CoOsF6 (space group R-3), (11-20) slab, 7.8 Å thick film by r2SCAN -> maximum local spin moment 2.722 μ_B